bare RuAl(110), C atom (in C12H13Ru; bonded to H and 2 C, and to Ru of the surface; one of 2 alike) of reacted (benzene)(1,3-cyclohexadiene)ruthenium (split into C12H13Ru (on Al and Ru) and H (on Ru)), coverage 1.00 per nm² by RPBE ΔSCF on r2SCAN+rVV10 geometries (remark: its lab check passed, but had no case like this; other products may be lower) → EB(C 1s) (EF = 0, calibrated to one experimental line) 284.24 eV
pristine p(2×2)-reconstructed Ge(100) with buckled dimers, C atom (in C2H5Zn; bonded to 3 H and C) of reacted ZnEt2 (split into C2H5Zn (on Ge) and C2H5 (on Ge)), surface concentration Γ = 0.78 nm⁻² by HSE06 ΔSCF on r2SCAN+rVV10 geometries (remark: its lab check passed, but had no case like this; other products may be lower) → EB(C 1s) (adsorbate-free surface E_vac = 0, calibrated to one experimental line) 289.07 eV
adsorbate-free Ru(0001), C atom (bonded to 3 H and Si; one of 3 alike) of intact adsorbed trimethyl(pyrrolidino)silane, surface concentration Γ = 0.99 nm⁻² by RPBE ΔSCF on r2SCAN+rVV10 geometries (remark: its lab check passed, but had no case like this; the hole is probably overscreened in this small cell; a charge-transfer final state, so the main line may lie higher) → EB(C 1s) (EF = 0, calibrated to one experimental line) 285.04 eV
Ir(111), with a quarter layer of O in fcc hollows (2×2), C atom (in C4F5; bonded to F and 2 C, and to Ir of the surface; one of 2 alike) of reacted hexafluorobutadiene (split into F (on Ir) and C4F5 (on Ir and O)), coverage 0.98 per nm² by r2SCAN ΔSCF on r2SCAN+rVV10 geometries (remark: its lab check passed, but had no case like this; other products may be lower) → EB(C 1s) (EF = 0, calibrated to one experimental line) 285.57 eV